Computed values

At the r2SCAN on r2SCAN+rVV10 geometries level, a C atom (bonded to 3 H and Si; one of 3 alike) of intact adsorbed SiMe3(OMe) on hydroxylated (-111) face of monoclinic-phase HfO2 bearing 2.3 terminal and 2.3 bridging OH groups per square nanometer (surface concentration Γ = 0.76 nm⁻²) (remark: at best metastable, as a reacted form is lower) shows a net Bader charge of the carbon atom in the ground state of -0.71 e, a Bader atomic charge q(C) in the core-hole final state, hole charge counted of -1.39 e, a core-hole-induced increase in the adsorbate's Bader electron count (overestimates CT) of 0.09 and a range of initial-state C 1s core-level shifts among like atoms (max − min) of 0.36 eV.
At the r2SCAN on r2SCAN+rVV10 geometries level, a C atom (bonded to 3 H and C; one of 3 alike) of intact adsorbed GaEt3 on hydroxylated α-Al2O3(0001), with 15.3 bridging OH per nm² (coverage 0.73 per nm²) shows a net Bader charge of the carbon atom in the ground state of 0.01 e, a Bader atomic charge q(C) in the core-hole final state, hole charge counted of -1.08 e, a core-hole-induced increase in the adsorbate's Bader electron count (overestimates CT) of 0.07 and a range of initial-state C 1s core-level shifts among like atoms (max − min) of 0.05 eV.
At the r2SCAN on r2SCAN+rVV10 geometries level, a C atom (in C8H10O2Ru; bonded to 3 H and C; one of 2 alike) of the adsorbed product of the step Ru(dmbd)(CO)3 → Ru(dmbd)(CO)2* + CO* (dmbd = 2,3-dimethylbutadiene) on adsorbate-free Rh(111) (surface concentration Γ = 1.01 nm⁻²) (remark: the product may have lower forms) shows a net Bader charge of the carbon atom in the ground state of -0.04 e and a range of initial-state C 1s core-level shifts among like atoms (max − min) of 0.22 eV.
At the r2SCAN on r2SCAN+rVV10 geometries level, a C atom (in C6H16NSi; bonded to H, N and 2 C; one of 2 alike) of reacted SiH3(NiPr2) (split into C6H16NSi (on O) and H (on Si)) on dehydrated a-SiO2 surface carrying free OH groups (1.4 per nm²) alongside strained, exposed Si atoms (surface concentration Γ = 0.69 nm⁻²) (remark: one small patch, and a learned potential made the glass; the surface is metastable, as it has a lower form; other products may be lower) shows a net Bader charge of the carbon atom in the ground state of 0.41 e, a Bader atomic charge q(C) in the core-hole final state, hole charge counted of -0.72 e, a core-hole-induced increase in the adsorbate's Bader electron count (overestimates CT) of 0.07 and a range of initial-state C 1s core-level shifts among like atoms (max − min) of 0.13 eV.
At the r2SCAN on r2SCAN+rVV10 geometries level, a C atom (in CH3; bonded to 3 H, and to 3 Mo of the surface; one of 2 alike) of reacted InMe3 (split into CH3In (on Mo) and 2 × CH3 (on Mo)) on adsorbate-free Mo(110) (surface concentration Γ = 0.89 nm⁻²) (remark: other products may be lower) shows a net Bader charge of the carbon atom in the ground state of -0.63 e, a Bader atomic charge q(C) in the core-hole final state, hole charge counted of -1.28 e and a core-hole-induced increase in the adsorbate's Bader electron count (overestimates CT) of 0.62.
According to r2SCAN on r2SCAN+rVV10 geometries, a C atom (bonded to 3 H and C; one of 3 alike) of intact adsorbed GaEt3 on bare TiN(100) (coverage 0.86 per nm²) (remark: the hole is probably overscreened in this small cell) has a Bader atomic charge q(C) in the core-hole final state, hole charge counted of -1.13 e and a core-hole-induced increase in the adsorbate's Bader electron count (overestimates CT) of 0.46.
According to r2SCAN on r2SCAN+rVV10 geometries, a C atom (bonded to 3 H and O; one of 3 alike) of intact adsorbed Si(nPr)(OMe)3 on adsorbate-free Cu(111) (surface concentration Γ = 0.67 nm⁻²) has a net Bader charge of the carbon atom in the ground state of 0.41 e, a Bader atomic charge q(C) in the core-hole final state, hole charge counted of -0.65 e, a core-hole-induced increase in the adsorbate's Bader electron count (overestimates CT) of 0.35 and a range of initial-state C 1s core-level shifts among like atoms (max − min) of 0.33 eV.
According to r2SCAN on r2SCAN+rVV10 geometries, a C atom (bonded to H and 2 N, and to Ru of the surface) of intact adsorbed imidazole on bare Ru(0001) (coverage 0.99 per nm²) has a net Bader charge of the carbon atom in the ground state of 0.70 e, a Bader atomic charge q(C) in the core-hole final state, hole charge counted of -0.40 e and a core-hole-induced increase in the adsorbate's Bader electron count (overestimates CT) of 0.87.
At the r2SCAN on r2SCAN+rVV10 geometries level, a C atom (bonded to 3 H and Pt; C-Pt 2.03 Å; one of 2 alike) of intact adsorbed Pt(MeCp)Me3 on bare Si(100) slab with p(2×2) dimer buckling (surface concentration Γ = 0.85 nm⁻²) (remark: partly dissociated, with a bond stretched by over 18%; at best metastable, as a reacted form is lower; less sure, as electrons probably drifted into a level that the hole pulls down) shows a Bader atomic charge q(C) in the core-hole final state, hole charge counted of -1.03 e and a core-hole-induced increase in the adsorbate's Bader electron count (overestimates CT) of 0.22.
According to r2SCAN on r2SCAN+rVV10 geometries, a C atom (bonded to 3 H and C; 1.8 Å above the adsorbate-free surface's top heavy atom) of intact adsorbed C2H6 on (2×2) phase of fcc-site O on Ir(111) at 1/4 ML coverage (surface concentration Γ = 0.98 nm⁻²) has a net Bader charge of the carbon atom in the ground state of -0.03 e, a Bader atomic charge q(C) in the core-hole final state, hole charge counted of -1.09 e and a core-hole-induced increase in the adsorbate's Bader electron count (overestimates CT) of 0.31.
At the r2SCAN on r2SCAN+rVV10 geometries level, a C atom (bonded to H, 2 C and Ru; C-C 1.44 to 1.46 Å, C-Ru 2.12 Å; one of 2 alike) of intact adsorbed Ru(EtCp)2 on clean RuAl(110) surface (surface concentration Γ = 1.00 nm⁻²) (remark: partly dissociated, with a bond stretched by over 18%; at best metastable, as a reacted form is lower) shows a net Bader charge of the carbon atom in the ground state of -0.13 e, a Bader atomic charge q(C) in the core-hole final state, hole charge counted of -1.17 e and a core-hole-induced increase in the adsorbate's Bader electron count (overestimates CT) of 0.88.
According to r2SCAN on r2SCAN+rVV10 geometries, a C atom (in C6H17N3Si; bonded to 3 H and N; C-N 1.45 Å) of reacted SiH(NMe2)3 (split into C6H18N3Si (on W) and H (on W)) on adsorbate-free W(110) (surface concentration Γ = 0.88 nm⁻²) (remark: other products may be lower) has a net Bader charge of the carbon atom in the ground state of 0.33 e.